Simulation summary

| formula | symmetry | system | functional | remark | energy relative to the ordered C2 structure [meV atom⁻¹] |
|---|---|---|---|---|---|
| Nb3AsP2 | Cc | - | PBEsol | - | 1.741 |
| CdIn2Se2Te2 | #40 | - | LDA | doubtful: it includes the strain energy of another functional's geometry | 16.54 |
| YLuSi2O7 | #15 | - | vdW-DF-cx | doubtful: it includes the strain energy of another functional's geometry | 1.926 |
| TaNbP2 | #1 | - | r2SCAN | - | -0.251 |
| Hf2ZrCN2 | #12 | C2/m order | r2SCAN | doubtful: it includes the strain energy of another functional's geometry | -1.140 |
| ScInSi2O7 | #15 | - | r2SCAN+rVV10 | doubtful: it includes the strain energy of another functional's geometry | 0.440 |
| ScGaN2 | #12 | - | LDA | doubtful: it includes the strain energy of another functional's geometry | -4.330 |
| Li2TaNbO6 | #15 | - | PBE | doubtful: it includes the strain energy of another functional's geometry | -0.060 |
| TaNb3P4 | Cc | Cc order with 50% unlike pairs | r2SCAN | doubtful: it includes the strain energy of another functional's geometry | 0.115 |
| SnGeTe2 | C2/m | R-3m order | HSE06 | doubtful: it includes the strain energy of another functional's geometry | 10.87 |
| TiIrBr6 | #15 | - | HSE06 | doubtful: it includes the strain energy of another functional's geometry | -3.588 |